Computed values

## NaLaVO4 in P4/nmm
r2SCAN results
remark: not the ground state
crystallographic density Dx: 5.126 g/cc
mean NN distance: 2.044 angstrom
cell parameter a: 3.766 angstrom
lattice constant c: 12.64 angstrom
average V-site bond length (5 nearest neighbors): 1.881 angstrom

## Al6FeMn3 in Amm2, no. 38
PBEsol results
crystallographic density Dx: 5.046 g/cc
mean NN distance: 2.465 angstrom
cell parameter a: 4.198 angstrom
cell length b: 4.199 angstrom
lattice constant c: 14.28 angstrom
Fe–neighbour distance averaged over the 8 closest atoms: 2.486 angstrom

## MgRb4P2 in R-3m, no. 166
r2SCAN results
crystallographic density Dx: 2.466 g/cc
mean NN distance: 3.004 angstrom
cell parameter a: 6.004 angstrom
lattice constant c: 27.70 angstrom
average Mg-site bond length (2 nearest neighbors): 2.383 angstrom

## PbSn3Ba2O6 in P1, no. 1
r2SCAN results
crystallographic density Dx: 6.084 g/cc
mean NN distance: 2.166 angstrom
cell parameter a: 5.748 angstrom
cell length b: 6.145 angstrom
lattice constant c: 8.145 angstrom
Sn–neighbour distance averaged over the 3 closest atoms: 2.076 angstrom